According to vdW-DF2, CF3 adsorbed on bare Co(0001) (coverage 1.19 per nm², intact) has a shortest bond from adsorbate C to surface Co of 2.00 Å.